Calculated properties

G0W0@ωB97X-D3(BJ)//ωB97X-D3(BJ) predicts that gaseous ZnMe(iBu) (name: isobutyl(methyl)zinc) (remark: not checked against measurements) has a vertical ionization energy from occupied level 8 (counted from the HOMO, degenerate levels as one) of 14.7 eV, a vertical ionization energy from occupied level 9 (counted from the HOMO, degenerate levels as one) of 14.8 eV, a vertical ionization energy from occupied level 10 (counted from the HOMO, degenerate levels as one) of 15.6 eV, a vertical ionization energy from occupied level 11 (counted from the HOMO, degenerate levels as one) of 16.4 eV, a vertical ionization energy from occupied level 12 (counted from the HOMO, degenerate levels as one) of 16.5 eV and a vertical ionization energy from occupied level 13 (counted from the HOMO, degenerate levels as one) of 18.4 eV. r2SCAN on r2SCAN+rVV10 geometries predicts that the reaction Se-Se + H2S → Se-SH + H-Se of one molecule with one Se-Se bond in GeSe2 in the amorphous state (one 2.34 Å target bond screened for a low TS, attacked Se coordinated by 1 Se and 1 Ge, leaving Se coordinated by 1 Se and 1 Ge at 102° to the bond) (remark: barely checked against measurements; a learned potential made the glass; other bonds change too; probably about 0.2 eV too low, to judge by coupled cluster on molecules) has a saddle-point energy (isolated molecule + pristine glass taken as zero) of 1.63 eV and a barrier to reaction from the molecule's energetically most favourable state beside the bond of 1.54 eV. rev-vdW-DF2 gives CHCHCH surface species on a Ni2Al3(10-11) slab with aluminum termination a net charge of the adsorbed species by Bader analysis of -2.27 e, a work-function difference between the surface with and without the adsorbate, one adsorbate per 1.21 nm² of -0.17 eV and a highest unscaled harmonic adsorbate frequency ω_max of 2985 cm^-1. hybrid DFT (HSE06) predicts that a vacancy–Li defect pair (V_O–Li_Ga) in monoclinic gallia (charge -1, spin 1/2, on the O site with 3 Ga at a mean 1.91 Å and the Ga site with 6 O at a mean 2.00 Å, about C1 symmetry, nucleus: O with 3 Ga at 1.85 to 1.91 Å, 3.45 Å from the atom with the most spin) (remark: this charge is never the stable one) has a ¹⁷O A-tensor eigenvalue of smallest magnitude of -12.0 MHz, a ¹⁷O A-tensor eigenvalue of intermediate magnitude of -12.1 MHz, a ¹⁷O A-tensor eigenvalue of largest magnitude of -18.6 MHz and a core-polarization contribution to the ¹⁷O isotropic hyperfine coupling constant of 1.38 MHz. PBEsol on HSE06 geometries gives Sc on Hf's site next to a vacancy of O in HfZrO4 (space group Pc) (polar orthorhombic phase, Hf and Zr in alternate (001) planes, charge 0, spin 1/2, on the O site with 2 Hf and 1 Zr at a mean 2.11 Å, about C1 symmetry, nucleus: Zr with 6 O at 2.02 to 2.22 Å, with the most spin) a ⁹¹Zr nuclear quadrupole coupling constant (NQCC) of -59.6 MHz and a local spin population from Voronoi analysis of 0.231 electrons. PBEsol on HSE06 geometries predicts that a Co-for-Si substitution (Co_Si) in disilicon dinitride oxide (space group #36) (charge -1, spin 2, about C1 symmetry, nucleus: Si with 1 O at 1.63 Å and 3 N at 1.68 to 1.73 Å, 3.01 Å from the atom with the most spin) has a local spin population from Voronoi analysis of 0.014 electrons. PBEsol on r2SCAN+rVV10 geometries predicts that ferroelectric orthorhombic (Pca2_1) Hf0.5Zr0.5O2(001) sandwiched between HfN(110) electrodes under short-circuit conditions (single-domain ordered-alloy slab with 8 cation planes, rock-salt-structured HfN strained to match it, abrupt contacts, P = 0 for cubic fluorite) (remark: not checked against measurements; the electrode is strained by up to 5.1%; a band edge may be pinned at the Fermi level) has an internal electric field along the film normal (positive along the polarization) of -3.1 MV/cm. r2SCAN+rVV10 gives the ligand transfer F* + SiCl(CH3)3 → Cl* + SiF(CH3)3, which hands Cl to a top Hf atom (originally bonded to 5 F and 3 O) on surface-fluorinated monoclinic HfO2(-111) (F coverage: 18.3 atoms/nm²) (1.31 nm² slab cell) (remark: the starting site has a lower form; the surface is metastable, as it has a lower form) an interatomic Cl-Hf distance in the activated complex (bond made by the reaction) of 2.54 angstrom, an interatomic Si-F distance in the activated complex (bond made by the reaction) of 2.01 angstrom, a silicon-chlorine distance in the transition-state geometry, for the bond that breaks of 2.72 angstrom and a lower bound for the TS imaginary mode (magnitude) of 133 cm^-1. hybrid DFT (HSE06) predicts that a Nb–La defect pair (Nb_Zr–La_Zr) in monoclinic zirconium oxide (space group #14) (charge +1, spin 1/2, about C1 symmetry, nucleus: Zr with 7 O at 2.03 to 2.26 Å, 2.26 Å from the atom with the most spin) (remark: a lower, rearranged state exists) has a ⁹¹Zr nuclear quadrupole coupling constant (NQCC) of -26.1 MHz, a η of 0.31, a local spin population from Voronoi analysis of -0.005 electrons, a s-orbital spin population in the atom's PAW sphere of -0.001 electrons and a d-orbital spin population in the atom's PAW sphere of -0.003 electrons. r2SCAN molecular dynamics gives the recoil ejection of Mo from the surface of initially clean Mo(110) with 7.2 H atoms added per nm² (θ = 0° kick along the outward normal to Mo, 8.211 eV, anchored by 10 Mo-Mo and 2 Mo-H bonds, 1.11 Å below the highest atom, 0.84 nm² cell, 0 K, single trajectory) a Mo height change z(13.99 fs) − z(0) of 0.55 angstrom, a Mo height change z(27.19 fs) − z(0) of 1.03 angstrom, a Mo height change z(42.59 fs) − z(0) of 1.54 angstrom, a Mo height change z(60.19 fs) − z(0) of 2.05 angstrom, a Mo height change z(79.99 fs) − z(0) of 2.53 angstrom and a Mo height change z(106.39 fs) − z(0) of 3.04 angstrom. rev-vdW-DF2 gives a 4-atom Bi nanocluster on a single-layer 1T-SnS2 nanosheet (most favorable adsorption geometry found, cluster unreacted with the surface) (remark: the same calculation in r2SCAN+rVV10 missed its lab check; the intact adatom is only metastable) a cluster binding energy per atom vs. separated adatoms on the surface (positive = bound) of 1.00 eV and an energy cost of splitting off one atom as an isolated adatom of 1.45 eV. rev-vdW-DF2//r2SCAN+rVV10 gives the ligand transfer F* + Hacac → acac* + HF, which hands acac to a top Li atom (originally bonded to 5 F) on (100)-oriented LiF surface (1.18 nm² slab cell) (remark: not checked against measurements; other bonds change too; the ligand ends on another atom) a net reaction energy including product desorption, relative to the separated reactants of 1.06 eV. ωB97X-D3(BJ) gives the transition state for the abstraction channel leading to GeCl + SiCl4 in the gas-phase reaction of GeCl2 with SiCl3 (via the spin-doublet route) a modulus of the imaginary frequency ω‡ of 46 cm^-1, a length of the extra germanium-silicon bond connecting the two reaction partners of 2.59 angstrom, a Mayer bond order of the extra germanium–silicon bond connecting the two reactant fragments of 0.55, a Hirshfeld charge of the first reactant fragment of 0.03 e and an excess of spin-up over spin-down electrons on the first reactant's atoms of 0.64. LAK ΔSCF on r2SCAN geometries predicts that an O atom (neighbours Ga at 1.78 Å (which has 5 O), Ga at 1.78 Å (4 O); 3.88 Å from the defect) at an O vacancy (charge 0; the missing O was bonded to 2 In and 2 Ga; nearest metals Ga at 1.0 Å, Ga at 2.2 Å, In at 2.2 Å, In at 2.8 Å and Ga at 3.2 Å) in amorphous InGaO_x (In/Ga = 1/5) (remark: not checked against measurements; a learned potential made the glass) has an O 1s core-level shift (CLS) from the mean O binding energy in the pristine film of -0.76 eV. hybrid DFT (HSE06) predicts that a vacancy–Be defect pair (V_As–Be_Ga) in zinc-blende gallium(III) arsenide (space group #216) (charge -1, spin 1/2, about Cs symmetry, nucleus: As with 4 Ga at 2.44 to 2.52 Å, 5.95 Å from the atom with the most spin, mean of 2 alike) (remark: this charge is never the stable one; the isotropic part lacks core polarization; in a test radical the isotropic part was over 25% off the all-electron value) has a ⁷⁵As isotropic hyperfine coupling constant a_iso of 118 MHz and an axial component T of the As-75 hyperfine tensor (A∥ = a_iso + 2T) of 7.49 MHz. DFT (r2SCAN) predicts that an In atom (bonded to 6 O; 3.54 Å from the defect) at an O vacancy (charge 0; the missing O was bonded to 2 In, 1 Ga and 1 Zn; nearest metals In at 1.4 Å, Ga at 1.7 Å, In at 2.5 Å, Zn at 2.6 Å and In at 3.5 Å) in a-InGaZnO (In:Ga:Zn = 10:1:1) (remark: not checked against measurements; a learned potential made the glass; with the core hole its sign may differ) has an initial-state chemical shift of the In 1s binding energy from its mean in the defect-free film of 0.11 eV and an initial-state indium 1s core-electron binding energy minus that of the same atom without the defect of 0.06 eV.